{"compound": "Ca2Cu3Ge", "space_group": "P63/mmc, No. 194", "system": "neutral calcium monovacancy (V_Ca), 36-atom cell, from the pure elements", "method": "LDA", "remark": "doubtful: it includes the strain energy of another functional's geometry", "energy of formation [eV]": 2.0}